DFT results

When an O vacancy near the o-Hf0.5Zr0.5O2(100)/a-SiO2 interface (site bonded to 1 Hf and 1 Zr, 0.7 Å on the orthorhombic Hf0.5Zr0.5O2 side of interface 1) is calculated with HISS (remark: one site in one model; the same calculation in HSE06 missed its lab check), the effective correlation energy U (charge +1) is 0.54 eV. When N on O's site in amorphous InGaZnO4 (at an O site originally bonded to Ga at 1.83 Å, Zn at 1.93 Å, Zn at 1.96 Å, Fermi level at the conduction band minimum, against ½N2 and ½O2) is calculated with r2SCAN (remark: a learned potential made the glass; not checked against measurements, and a related check on crystals missed; one site in one model), the formation energy (charge -1) is 3.82 eV. We ran LAK + defect scattering theory on Ca on Nb's site in Nb (space group Im-3m) and found that its residual resistivity in the dilute limit is 5.84 μΩ cm per at.%. We ran r2SCAN on wurtzite AlN with 16.7% Be and 16.7% Zr on the cation sublattice (fully relaxed, single Al32Be8Zr8N48 SQS, single domain) (remark: not checked against measurements) and found that its elastic constant C11 is 300 GPa, its elastic constant C12 is 133 GPa, its elastic constant C13 is 126 GPa, its elastic constant C33 is 270 GPa and its elastic constant C44 is 106 GPa. We ran scalar-relativistic LDA on the Kr–Lu pair (neutral atoms, isolated) (lowest state found, impact parameter b = 0, vs. E_cm) (remark: not checked against measurements) and found that its distance of closest approach (at 1000 eV) is 0.678 Å and its distance of closest approach (at 3000 eV) is 0.501 Å. We ran r2SCAN + SOC on ZnSrSb2 (space group Pnma) (r2SCAN-relaxed structure, b < c < a) (remark: without dispersion, so weakly bound layers or chains may lie too far apart; its Fermi surface is small, so slight doping could change this greatly) and found that its ballistic conductance per area (across the (001) plane) is 0.0153 ×10¹⁵ S/m², its ballistic conductance per area (across the (100) plane) is 0.0162 ×10¹⁵ S/m², its ballistic conductance per area (across the (010) plane) is 0.0165 ×10¹⁵ S/m², its ballistic conductance per area (across the (110) plane) is 0.0165 ×10¹⁵ S/m², its ballistic conductance per area (across the (101) plane) is 0.0153 ×10¹⁵ S/m² and its ballistic conductance per area (across the (011) plane) is 0.0149 ×10¹⁵ S/m². We ran rev-vdW-DF2 on the elementary step Ni(C2H5)Cl* + * → NiCl* + C2H5* on Ni(111) (remark: this method puts whole depositions too far uphill) and found that its reaction energy (each species adsorbed separately) is 0.32 eV. We ran HSE06-D3(BJ) on r2SCAN+rVV10 geometries on a parallel bilayer of MoSe2 on WSe2 sliding from AbA BcB to AbA CaC stacking (stacking notation starts at the bottom, capitals mark anions, common in-plane lattice imposed on the layers) (remark: not checked against measurements) and found that its change in the electrostatic potential step (vacuum above minus below) is 90.9 mV and its switchable 2D polarization (half the magnitude of the change in the vertical dipole per area) is 0.402 pC/m. We ran harmonic transition-state theory on RPBE//rev-vdW-DF2 on the reaction MoOBr4* → MoOBr3* + Br* on Mo(321) and found that its log10 of the forward rate constant in s⁻¹ (200 °C) is 12.3, its log10 of the forward rate constant in s⁻¹ (300 °C) is 12.3, its log10 of the forward rate constant in s⁻¹ (400 °C) is 12.3, its log10 of the backward rate constant in s⁻¹ (300 °C, per site at unit coverages) is -8.9 and its log10 of the reaction probability per collision from the gas (300 °C) is 0.0. We ran r2SCAN on an unsupported nanowire of diameter 0.96 nm with its axis along [0001], made of MoP (space group P-6m2) (periodic Mo8P8 cell of 16 atoms, current parallel to the wire at 300 K, weighted by atomic-sphere projections) (remark: magnetic here, unlike the bulk, perhaps spuriously; functionals differ widely on its moments) and found that its share of the ballistic conductance (on the undercoordinated atoms) is 65.0 %. When B replacing one Si atom at a depth of 3.5 Å in Ni-terminated δ-Ni2Si(100) (indices refer to a cell with b < a < c) is calculated with RPBE on rescaled rev-vdW-DF2 geometries (remark: the same calculation in rev-vdW-DF2 missed its lab check on pure metals; the clean slab may be magnetic), the substitution energy (B taken from gaseous BH3 minus 3/2 H2, Si returned to solid Si) is 0.43 eV. When a slab model of the antipolar orthorhombic Pbca ZrO2 (010) surface (free-standing, 2 cation layers) (clean slab, indexed to a 10.1 × 5.3 × 5.1 Å bulk cell) is calculated with HSE06 on r2SCAN+rVV10 geometries (remark: not checked against measurements; the film left that phase as it relaxed, and what it became depends on the search), the excess energy per surface area (mean of both faces, relative to the crystal) is 1.135 J/m², the energy relative to the bulk monoclinic (P21/c) phase is 962.2 meV per cation and the magnitude of the difference between its faces' vacuum levels is 0.00 eV.